Ir_3 cluster on the clean wurtzite ZnO(10-10) surface, lowest in energy among the flat-lying isomers | r²SCAN+rVV10 (remark: the flat form isn't level) | smallest Ir-Ir separation within the cluster 2.37 Å | shortest distance to a surface O atom 2.01 Å | total Bader charge of the cluster 0.10 e | cluster-projected net spin moment, Hirshfeld scheme 2.8 μB | cluster/support interaction energy with the isolated cluster kept at its adsorbed geometry (positive for attraction) 5.91 eV
isolated neutral Cs–Pt atom pair, energy: CM frame, scattering: classical, potential: repulsive part, state: lowest found | scalar-relativistic CCSD(T) (remark: not checked against measurements; less sure, as one determinant describes the pair poorly) | diffusion cross section at 1000 eV 2.29 Å² | diffusion cross section at 3000 eV 1.28 Å²
bixbyite In2O3, interstitial hydrogen atom, most favourable atomic arrangement for each defect charge | r2SCAN (remark: not checked against measurements) | lowest principal value of the force dipole tensor at defect charge q = +1, Fermi level at the top of the valence band (positive when it dilates the crystal) 2.9 eV | middle eigenvalue of the elastic dipole tensor, charge state +1, EF at the valence band maximum (positive for lattice expansion) 3.7 eV | largest eigenvalue of the defect force-dipole tensor at charge +1, with the Fermi level at the valence band edge (positive when the defect expands the lattice) 5.3 eV
bond scission of adsorbed CH3C(C)C(CH)CH2 that gives CH3C(C)C(C)CH2* and H* on ruthenium (10-15) | RPBE//rev-vdW-DF2 | Ea from the adsorbed reactant 0.01 eV
decomposition of surface-bound SiH4 to surface-bound SiH3 and H on Mo(110) with 10.7 coadsorbed F atoms per nm², in-plane cell area 1.12 nm² | harmonic transition-state theory on r²SCAN+rVV10//rev-vdW-DF2 (remark: the same calculation in rev-vdW-DF2 missed its lab check on clean surfaces' barriers; the layer rearranges into a higher form than its reference, and a lower one may exist; an adsorbed state may be short-lived; the layer has a lower arrangement that the search missed) | log10 of the backward rate constant in site⁻¹ s⁻¹ at 300 °C and unit coverages 4.4
Cu-Al compound CuAl2 [I4/mcm, no. 140], off-center substitutional F at the Cu site | PBEsol (remark: not checked against measurements) | formation energy relative to the most stable F site in the extreme Cu-rich limit, where a native defect has zero formation energy 1.50 eV | formation energy relative to the most stable F site in the extreme Al-rich limit, where a native defect has zero formation energy 0.61 eV | ΔEf relative to the most stable F site (midpoint chemical potentials) 1.06 eV
freestanding ZrO2 membrane with (010) faces and 6 cation layers, derived from the polar oIII polymorph (Pca2_1), peroxide-type oxygen adsorption on both sides, 1 O per side per 27 Å² cell, polar c-axis | one-shot HSE06 on r²SCAN+rVV10 orbitals and geometries (remark: this method missed its lab check; the k-mesh can miss a band edge) | average bulk-referenced IP of the two surfaces 8.43 eV
dissociation of gaseous MgI(OH) into MgI and OH | PBE0-D3(BJ)//ωB97X-D3(BJ) (remark: not checked against measurements) | bond dissociation energy at 0 K 4.34 eV
monoclinic HfO2 [P21/c], Mn on Hf's site, charge +2, spin 5/2, about C1 symmetry, nucleus: O with 1 Mn at 2.05 Å and 2 Hf at 2.29 to 2.39 Å, 2.05 Å from the atom with the most spin | r²SCAN on HSE06 geometries (remark: in a test radical the isotropic part was over 25% off the all-electron value) | ¹⁷O isotropic hyperfine coupling constant -19.7 MHz | ¹⁷O dipolar hyperfine coupling T (A∥ = a_iso + 2T) -21.4 MHz
gas-phase reaction Ir(CO)3(NO) → Ir(CO)3 + NO | PBE0-D3(BJ) | Ir-L bond length in the reactant (L = leaving ligand, bound through N) 1.780 Å | total Wiberg-Mayer bond index to the leaving ligand 1.15 | relaxed bond force constant k_relaxed for the bond that dissociates 547 N/m | Bader fragment charge of the leaving ligand before dissociation -0.36 e | electronic dissociation energy to unrelaxed fragments 351 kJ/mol
Si(111)-2×2 adatom surface, otherwise clean, reaction Br* + H* → HBr(g) (recombinative desorption) at an adatom and the nearest rest atom (Si-Br and Ge-H), A = 1.54 nm² per surface cell | RPBE//r²SCAN+rVV10 (remark: not checked against measurements) | overall reaction energy, products separated 1.77 eV | reaction energy to the adsorbed products, before desorption 1.74 eV | energy needed to release the adsorbed product into the gas phase 0.03 eV
amorphous Ga-Zn-O with Ga:Zn = 1:1, O atom (neighbours Ga at 1.82 Å (which has 4 O), Ga at 1.94 Å (3 O), Ga at 1.96 Å (5 O); 2.8 Å from the defect) at an O vacancy (charge 0; the missing O was bonded to 3 Ga; nearest metals Ga at 1.5 Å, Ga at 1.7 Å, Ga at 2.7 Å, Zn at 3.1 Å and Zn at 3.2 Å) | r²SCAN ΔSCF (remark: not checked against measurements; a learned potential made the glass) | O 1s BE shift vs. mean O BE of the defect-free film 0.13 eV
monoclinic HfO2(010) between TiN(001) electrodes with 7.5 more O per nm², O vacancy (1.6 Å into the monoclinic HfO2(010) from the electrode's outer plane; nearest its centre are Hf at 2.1 Å, Ti at 2.1 Å and O at 2.2 Å) in a stack | PBEsol on r²SCAN geometries (remark: atoms' shifts narrowly missed their lab check; one small model of the interface; a lower structure may be missing) | defect-induced Hf 4f core-level binding-energy shift without final-state effects, for an individual atom 2.1 Å from the defect centre 0.48 eV | defect-induced Ti 2p core-level binding-energy shift without final-state effects, for an individual atom 2.1 Å from the defect centre -0.15 eV | defect-induced O 1s core-level binding-energy shift without final-state effects, for an individual atom 2.2 Å from the defect centre 0.49 eV | defect-induced O 1s core-level binding-energy shift without final-state effects, for an individual atom 2.4 Å from the defect centre 0.29 eV | defect-induced N 1s core-level binding-energy shift without final-state effects, for an individual atom 2.5 Å from the defect centre 0.27 eV | defect-induced O 1s core-level binding-energy shift without final-state effects, for an individual atom 2.6 Å from the defect centre -0.22 eV
gas-phase electron-impact dissociative ionization IrI + e⁻ → Ir⁺ + I + 2e⁻ | B2GP-PLYP-D3(BJ)//ωB97X-D3(BJ) (remark: not checked against measurements; includes a large, rough spin-orbit shift; a ground state's spin is unsure) | thermochemical threshold at 0 K 11.42 eV
amorphous In-Ga-Zn oxide (In:Ga:Zn = 2:2:1), In atom (bonded to 5 O; to 6 O without the defect; 3.60 Å from the defect) at interstitial H (charge +1; as a hydroxyl; nearest metals In at 2.4 Å, In at 2.6 Å, Ga at 2.7 Å, In at 3.1 Å and In at 3.3 Å) | r2SCAN (remark: not checked against measurements; a learned potential made the glass; includes a lasting rearrangement of the glass; without the cell's charged background, about 0.2 eV higher per unit of positive charge; with the core hole its sign may differ) | In 1s binding energy shift in the initial-state approximation, relative to the In mean in the pristine film 0.21 eV | initial-state contribution to the In 1s binding energy shift, referenced to the same atom with no defect present 0.10 eV
β-Si3N4(0001) with a mixed termination of 6.0 OH nm⁻² and 6.0 NH nm⁻², etch step (*N)SiF3 + HF(g) + HF(g) → *NH + HF(g) + SiF4(g) (HF breaking the last Si-N back bond, with a second HF as the proton's relay; once the site has reacted with 2 HF), simulation cell of 1.50 nm² | transition-state theory on rev-vdW-DF2//r²SCAN+rVV10 (remark: r2SCAN+rVV10 missed its lab check on barriers; the surface is metastable, as it has a lower form) | log10(k/s⁻¹) for barrier crossing from the adsorbed state at 25 °C -11.2 | log10(k/s⁻¹) for barrier crossing from the adsorbed state at 250 °C -1.4 | log10(k/s⁻¹) for barrier crossing from the adsorbed state at 600 °C 3.8
isolated neutral B–Ti atom pair, pair energy minus the sum of the isolated-atom energies, lowest state found | scalar-relativistic PBE0 (remark: not checked against measurements) | interaction energy ΔE_int at 0.1 Å 8160.5 eV | interaction energy ΔE_int at 0.125 Å 5738.4 eV | interaction energy ΔE_int at 0.15 Å 4243.1 eV | interaction energy ΔE_int at 0.2 Å 2522.3 eV | interaction energy ΔE_int at 0.25 Å 1592.4 eV | interaction energy ΔE_int at 0.3 Å 1051.3 eV
amorphous 1:1:4 indium-gallium-zinc oxide, Zn atom (neighbours O at 1.87, 1.97 and 1.97 Å; H at 1.68 Å; nearest metal In at 2.66 Å; 1.68 Å from the defect) at interstitial H (charge -1; as H on metal; nearest metals Zn at 1.7 Å, In at 1.8 Å, Zn at 2.6 Å, Ga at 3.2 Å and Zn at 3.2 Å) | HSE06 ΔSCF on r²SCAN geometries (remark: not checked against measurements; a learned potential made the glass; usually not the lowest form at this charge; without the cell's charged background, about 0.2 eV higher per unit of positive charge) | Zn 2p BE shift vs. mean Zn BE of the defect-free film 0.07 eV
surface decomposition of SiF2I2* to SiF2I* + I* on the Si termination of TiSi2(111) in the C54 phase | optB88-vdW//rev-vdW-DF2 (remark: the same calculation in rev-vdW-DF2 missed its lab check) | Ea from the adsorbed reactant 0.22 eV | ETS − E(gas-phase reactant) -0.36 eV
Ta-doped 2H-MoTe2 (P63/mmc, 12.5% of Mo sites substituted, 1.6×10²¹ cm⁻³), bulk layered structure, periodically repeated neutral impurities, r2SCAN+rVV10 lattice of the pure host, spin-orbit coupling not included | LAK on r²SCAN+rVV10 geometries (remark: not checked against measurements; the sampled k-points may miss some valleys) | EV − EF (undoped host with the same number of holes in jellium) 0.226 eV
gas-phase electron-impact dissociative ionization MnH(CO)5 + e⁻ → H⁺ + Mn(CO)5 + 2e⁻ | r²SCAN-D4//ωB97X-D3(BJ) (remark: not checked against measurements) | thermochemical threshold at 0 K 16.35 eV
sapphire (Al2O3), oxygen–oxygen complex (O_i–O_i), charge -1, spin 1/2, about C1 symmetry, nucleus: O with 3 Al at 1.80 to 1.86 Å, 2.19 Å from the atom with the most spin | HSE06 (remark: this charge is never the stable one) | ¹⁷O isotropic hyperfine coupling constant -14.7 MHz | ¹⁷O dipolar hyperfine coupling T (A∥ = a_iso + 2T) -9.71 MHz | ¹⁷O quadrupolar coupling constant CQ 3.94 MHz | electric field gradient asymmetry parameter 0.44 | Voronoi spin population of the atom 0.051 electrons | s-orbital spin population in the atom's PAW sphere 0.002 electrons
the gas-phase reaction TaO(OEt)3 → TaO(OEt)2 + OEt | a collision-limit estimate on PBE0-D3(BJ) (remark: not checked against measurements) | log₁₀ of the upper-bound high-pressure-limit rate coefficient in s⁻¹ at 200 °C -30.6 | log₁₀ of the upper-bound high-pressure-limit rate coefficient in s⁻¹ at 300 °C -21.8 | log₁₀ of the upper-bound high-pressure-limit rate coefficient in s⁻¹ at 400 °C -15.6
pyrrole adsorbed on Si(100)-(2×1), with one Cl on each dimer atom, 0.85 intact molecules per nm² | RPBE-D3//r²SCAN+rVV10 (remark: not checked against measurements) | adsorption energy (negative if bound) -0.28 eV